Computed values

| crystal | space group | system | theory | remark | result |
|---|---|---|---|---|---|
| zinc-blende GaAs | - | defect pair of C incorporated on the As sublattice and a Ga vacancy, net magnetization 2 μB (q = -2), 1 μB (q = -3) | r2SCAN | the pair isn't bound at some charges; such values missed their lab check | lattice relaxation energy in charge state -2, starting from the relaxed structure of charge state -3 0.09 eV; mean number of phonons emitted (Huang–Rhys factor) on relaxing in charge state -2 from the charge -3 geometry 6.4; ħΩ (charge -2, -2/-3 configuration coordinate) 12 meV; lattice relaxation energy in charge state -3, starting from the relaxed structure of charge state -2 0.12 eV; mean number of phonons emitted (Huang–Rhys factor) on relaxing in charge state -3 from the charge -2 geometry 8.0; ħΩ (charge -3, -2/-3 configuration coordinate) 13 meV |
| vacuum-separated ZrO₂ (001) slab containing 6 cation layers and constructed from the monoclinic structure (space group P21/c) | - | 2×1 supercell, non-passivated, 1 Ta_Zr and 1 N_O in each 54 Å² cell, dopants placed in the second cation layer | r²SCAN on r²SCAN+rVV10 geometries | the same calculation in r2SCAN+rVV10 missed its lab check | segregation energy from the film center, negative if favorable -0.226 eV per Ta |
| SiH₃N(CH₃)₂ on Si-terminated NiSi₂(111) with 15.6 Ni atoms per nm² preadsorbed | - | in-plane cell area 1.15 nm² | r²SCAN+rVV10//rev-vdW-DF2 | the same calculation in rev-vdW-DF2 missed its lab check on clean surfaces | adsorption energy ΔE_ads (exothermic negative) -2.79 eV |
| Te-doped AlN (P63mc, 1.39% of N sites substituted, 6.7×10²⁰ cm⁻³) | - | periodic array of neutral dopants, at the undoped r2SCAN lattice, site symmetry m | r2SCAN | not checked against measurements | average relative change in lattice parameter for an unconstrained cell 0.551 %; eigenstrain along the c axis 0.624 %; in-plane lattice strain (⊥ c) on relaxing the cell 0.514 %; (Δa/a)/N_dopant 8.26 Å3; calculated Eg(strained) − Eg(unstrained) for the dopant-induced lattice strain alone -0.145 eV |
| gaseous S(OtBu)2 | - | name: bis(tert-butoxo)sulfur | ωB97M-V//ωB97X-D3(BJ) | - | weight of S-centered 3p orbitals in the vertical-ionization hole orbital 73 %; weight of O-centered 2p orbitals in the vertical-ionization hole orbital 16 %; weight of C-centered 2p orbitals in the vertical-ionization hole orbital 6 %; r_rms of the orbital vacated on vertical ionisation 1.6 Å |
| reactant complex of the gas-phase oxidative addition Rh(acac) + HF → RhH(acac)F | - | triplet; acac: acetylacetonate | ωB97X-D3(BJ) | - | total Hirshfeld charge of the reactant 1 fragment 0.05 e; net spin population (α − β) on the first reactant moiety 1.99 |
| rutile TiO2 | P42/mnm | Mo on Ti's site, charge 0, spin 1, about C2h symmetry, nucleus: Ti with 6 O at 1.89 to 2.00 Å, 2.97 Å from the atom with the most spin, mean of 2 alike | r²SCAN on HSE06 geometries | not checked against measurements | quadrupole coupling constant eQV_zz/h for titanium-47 16.9 MHz |
| Ge•(Si₂Ge) dangling bond near the relaxed Si₀.₅Ge₀.₅(001)/SiO₂ boundary | - | 0.9 Å into the Si0.5Ge0.5 from interface 1, total charge 0, reaction: Ge• + H2S → Ge-SH + H | HSE06 | one path at one site in one model; the released atom ends up bonded, not free; not checked against measurements | energy barrier from the initial state to the transition state 0.66 eV; barrier height for the reverse reaction 0.34 eV; energy change of the reaction (products minus reactants) 0.33 eV |
| single chromium atom on the (110) face of copper | - | - | transition-state theory on PBEsol with r²SCAN+rVV10's prefactor | the same calculation in r2SCAN+rVV10 missed its lab check on barriers | site-to-site jump frequency per path along the second-easiest direction at 25 °C 3.6e-09 s⁻¹; site-to-site jump frequency per path along the second-easiest direction at 100 °C 6.2e-05 s⁻¹; site-to-site jump frequency per path along the second-easiest direction at 250 °C 4.1 s⁻¹; site-to-site jump frequency per path along the second-easiest direction at 400 °C 2000 s⁻¹ |
| reconstructed clean m-HfO₂(001) surface, subsequently with O exchanged for 2 F (0.9 per nm²) | - | recoil ejection of F from the surface, 1.06 nm² slab at 0 K, outermost F with 2 bonds to substrate Hf, launched at 8.717 eV along the outward normal, single run | r²SCAN molecular dynamics | the fragment may still share charge with the slab where its flight was stopped | potential energy gained by the system at time 5.85 fs 1.08 eV; potential energy gained by the system at time 12.29 fs 2.77 eV; potential energy gained by the system at time 18.37 fs 3.93 eV; potential energy gained by the system at time 26.67 fs 4.98 eV; potential energy gained by the system at time 36.1 fs 5.68 eV; potential energy gained by the system at time 46.57 fs 6.07 eV |
| amorphous In-Ga-Zn oxide (In:Ga:Zn = 4:2:3) | - | metal with a share of the trapped electrons at an O vacancy holding one H (charge -1; with two electrons trapped on metals) | HSE06 ΔSCF on r²SCAN geometries | not checked against measurements; a learned potential made the glass; without the cell's charged background, about 0.2 eV higher per unit of positive charge; most sites may ionize in a larger cell; most sites are probably less stable than at charge +1 | average Zn 2p chemical shift at 5 zinc sites from the mean zinc binding energy in the defect-free film -0.13 eV; ΔEB(Zn 2p) relative to the Zn average in the defect-free film (minimum of 5 Zn sites) -0.43 eV; Zn 2p core-level binding energy shift relative to the Zn average in the defect-free film (maximum over 5 sites where the atom is Zn) 0.13 eV |
| elementary step *BOC(CH₃)(CHC(CH₃)(O)) → *acac + *B over Pt(111) | - | acac: acetylacetonate | rev-vdW-DF2 | this method missed its lab check | forward activation barrier from the adsorbed reactant 1.71 eV |
| single W adatom at a type-A step edge (square microfacet) of Zr(0001) | - | - | RPBE | the adatom is metastable, as it's lower once it enters or rearranges the surface; the program warned about an electronic state; the slab's magnetism may be an artefact | adsorption energy difference between the foot of the step and the terrace (step minus terrace, negative if the step is favored) -1.381 eV |
| tetragonal MoSi₂ | I4/mmm | Ga diffusing interstitially | RPBE on r²SCAN geometries | not checked against measurements | barrier to migration parallel to the (001) plane 0.49 eV; 3D migration barrier 2.69 eV |
| HfZrO4 | Pc | Si on Hf's site next to Si on Hf's site, polar orthorhombic phase, Hf and Zr in alternate (001) planes, charge +1, spin 1/2, about C1 symmetry, nucleus: Zr with 7 O at 2.05 to 2.66 Å, 2.66 Å from the atom with the most spin | DD-PBE0 on HSE06 geometries | a lower, rearranged state exists; the isotropic part is numerically unsure by about 3 MHz; the isotropic part lacks core polarization | isotropic ⁹¹Zr HFCC 2.65 MHz |
| a-In–Ga–Zn–O with cation ratio In:Ga:Zn = 1:3:6 | - | O atom (bonded to 1 In, 2 Ga and 1 Zn; 3.20 Å from the defect) at an O vacancy holding one H (charge -1; as H on metal; the missing O was bonded to 2 Ga and 2 Zn; nearest metals Zn at 1.8 Å, Zn at 2.2 Å, Ga at 2.7 Å, Ga at 3.1 Å and Ga at 3.4 Å) | r2SCAN | such values missed their lab check; a learned potential made the glass; it may ionize in a larger cell; metals trap two of the electrons, and in HSE06 such forms are almost never as stable as charge +1 | C_Q(¹⁷O) -2.26 MHz; EFG asymmetry parameter η 0.53 |
| 4H-SiC | - | defect pair of P incorporated on the C sublattice and H in an interstitial position, C k-site, spin moment 1 μB at q = +1, 0 μB at q = 0, not the ground-state structure at q = +1 but a metastable one | HSE06 + one-dimensional multiphonon theory | one charge is never the lowest (negative U); other routes probably dominate; such values missed their lab check badly, and real capture can be far faster | direct multiphonon electron capture cross-section at room temperature, charge state +1 7e-22 cm²; direct multiphonon electron capture cross-section at 150 K, charge state +1 4.1e-22 cm²; direct multiphonon electron capture cross-section at 450 K, charge state +1 2.9e-21 cm²; direct multiphonon electron capture coefficient at room temperature for the defect in charge state +1 1.4e-14 cm³/s; Eσ for electron capture near 300 K, initial charge state q = +1 0.06 eV |
| single aluminum atom on the (100) face of silver | - | - | r²SCAN+rVV10 | - | ΔE for adatom–surface atom exchange -0.046 eV |
| Si₃H₈* → SiH₃SiH₂* + SiH₃* step on Si-terminated C54 TiSi₂(111) at an I pre-coverage of 5.9 nm⁻² | - | in-plane cell area 1.36 nm² | harmonic transition-state theory on rev-vdW-DF2 | this method missed its lab check on clean surfaces' barriers; the layer rearranges into a higher form than its reference, and a lower one may exist; the surface itself rearranges; the layer has a lower arrangement that the search missed | log10 of the reverse rate constant in s⁻¹ at 300 °C, per site at unit coverages -0.4 |
| a-In-Zn-O (cation ratio In:Zn = 1:1) | - | 11 non-hydroxyl O atoms (those within 4 Å of the defect) at interstitial H (charge -1; as a hydroxyl; nearest metals Zn at 2.5 Å, Zn at 2.5 Å, In at 2.6 Å, In at 2.9 Å and In at 3.1 Å) | r2SCAN | not checked against measurements; a learned potential made the glass; it may ionize in a larger cell; metals trap two of the electrons, and in HSE06 such forms are almost never as stable as charge +1; includes a lasting rearrangement of the glass; without the cell's charged background, about 0.2 eV higher per unit of positive charge | average initial-state O 1s BE shift vs. the same atoms in the defect-free cell 0.00 eV |
| gaseous SiMe(OMe)3 | - | name: trimethoxy(methyl)silane | binary-encounter-Bethe (BEB) theory on G0W0 levels//ωB97X-D3(BJ) | this method missed its lab check | peak total electron-impact ionisation cross-section 20.2 Å² |
| α-cristobalite SiO2(101) with 4.9 single silanols per nm² | - | band of the O-H stretch of OH bonded to Hf and Si (one mode per cell) at the reacting site before the step O-Hf(OMe)3* + H2S → O-Hf(OMe)2(SH)* + MeOH (earlier: Hf(OMe)4 monomer binds at O-H and loses OMe as MeOH), 1.6 nm² cell | rev-vdW-DF2 | not checked against measurements | infrared intensity I⊥ (per cell, field perpendicular to the surface plane) 14 km/mol |
| uncovered (111) face of aluminum | - | intact adsorbed NO, adsorption density 0.91 nm⁻² | r²SCAN on r²SCAN+rVV10 geometries | at best metastable, as a reacted form is lower | work function with the adsorbate present 4.45 eV |
| a-In-Ga-O (cation ratio In:Ga = 1:1) | - | Ga atom (with a share of the trapped electrons; neighbours O at 1.89, 1.93 and 1.96 Å; nearest metal In at 2.77 Å; 1.69 Å from the defect) at an O vacancy with one H 3.2 Å away (charge -1; as H on metal; the missing O was bonded to 3 In and 1 Ga; the metals nearest to the vacant site are Ga at 1.7 Å, In at 1.8 Å, In at 2.5 Å, Ga at 3.6 Å and Ga at 3.7 Å) | LAK on r²SCAN geometries | such values missed their lab check; a learned potential made the glass; metals trap two of the electrons, and in HSE06 such forms are almost never as stable as charge +1 | ⁷¹Ga C_Q -28.1 MHz; EFG asymmetry parameter η 0.11 |